r²SCAN gives Sn6Fe6Ti (P6/mmm, No. 191) a log moment slope with log volume of 0.70 and a hydrostatic bulk modulus of 111 GPa.